First-principles data

When the etch step (*Cl)2(*O)2(*OH)3YCl → the surface without it + YCl3(g) (YCl3 leaving; once the site has reacted with 3 HCl) on Y$_{2}$O$_{3}$(111) (bixbyite, Ia-3, clean surface) (simulation box with 1.94 nm² in-plane area) is calculated with rev-vdW-DF2//r2SCAN+rVV10 (remark: not checked against measurements; it's only for a move to another site; the saddle may be that of another motion), the activation barrier is 2.05 eV, the reverse barrier (from the adsorbed products) is 0.62 eV and the overall barrier (largest rise from any state to a later one, desorption included) is 5.06 eV.

We ran r2SCAN+rVV10 on the ligand transfer F* + SiHCl3 → Cl* + SiHFCl2, which hands Cl to a top La atom (originally bonded to 9 F) on LaF3(0001) (1.33 nm² cell) (remark: this method missed its lab check on barriers; a higher saddle may lie on the way; other bonds change too) and found that its activation barrier (from the adsorbed state) is 0.22 eV, its transition-state energy (relative to the separated reactants) is -0.54 eV and its reverse barrier (from the adsorbed products) is 0.61 eV.

We ran r2SCAN+rVV10 on the etch step (*O)3SiF + HF(g) + HF(g) → (*O)2SiF2 + *OH + HF(g) (HF breaking the Si-O back bond, with a second HF as the proton's relay) on α-quartz SiO2(10-10) with 7.6 vicinal silanols per nm² (1.31 nm² cell) (remark: this method missed its lab check on barriers; a lower path may exist; the reference surface relaxed to a lower form) and found that its activation barrier (from the adsorbed state) is 2.14 eV, its transition-state energy (relative to the separated reactants) is 0.77 eV and its reverse barrier (from the adsorbed products) is 1.12 eV.

When the reaction Al-N-H* + BCl3 → Al-N-BCl2* + HCl (next cycle's ligand exchange; following N-H* + AlMe3 → N-AlMe2* + CH4 and then N-AlMe2* + NH3 → N-AlMe(NH2)* + CH4 and then N-AlMe(NH2)* + NH3 → N-Al(NH2)2* + CH4; the grafted Al is bonded to one N and two NH2 of the surface) on β-Si3N4(0001) with 6.0 NH2 and 6.0 NH per nm² (1.50 nm² cell) is calculated with r2SCAN+rVV10 (remark: this method missed its lab check on barriers), the activation barrier (from the adsorbed state) is 0.74 eV, the transition-state energy (relative to the separated reactants) is -1.37 eV, the reverse barrier (from the adsorbed products) is 0.05 eV and the overall barrier (largest rise from any state to a later one, desorption included) is 1.28 eV.